DFT results

Calculations on Al₂NaZn₂ (I4/mmm, no. 139) with DFT-PBEsol yield a heat of formation of 0.14 eV atom⁻¹.
With MACE-MPA-0 (machine-learned potential), we obtain for monoclinic CoGe a heat of formation of -0.22 eV atom⁻¹.
Calculations on Be₂N₄SiSn (Ama2, no. 40) with vdW-DF (remark: doubtful) yield an electron effective mass m* of 0.43 m0.
Calculations on MoSb2 (Pnnm) (+0.8% biaxial strain in the (001) plane) with DFT-PBEsol yield a unit-cell edge length a of 6.342 Å, a b of 6.922 Å, a crystal density of 8.217 g cm⁻³, a mean distance to the closest neighbouring atom of 2.707 Å and a minimum distance from Sb to its nearest neighbors of 2.707 Å.